Computed values

a-Al2O3 on a-In3GaZn2O8, O atom (bonded to 2 Al at 1.93 to 1.98 Å, 1 Zn at 1.98 Å and 1 In at 2.18 Å; 3.0 Å from the defect's centre; 0.5 Å into the amorphous In3GaZn2O8 from the interface) at an In vacancy with added H (charge -2; 2.3 Å into the amorphous In3GaZn2O8 from the interface) in a stack by hybrid DFT (HSE06) (remark: one small model of the interface; includes a wider rearrangement of the stack; atoms move off their sites) -> ground-state O partial charge from intrinsic atomic orbitals -1.00 e
amorphous SiO2 on (001) β-Ga2O3, O atom (bonded to 1 Si at 1.65 Å and 2 Ga at 1.96 to 2.11 Å; 0.1 Å into the amorphous SiO2 from the interface) in a stack by hybrid DFT (HSE06) (remark: one small model of the interface) -> ground-state O partial charge from intrinsic atomic orbitals -0.80 e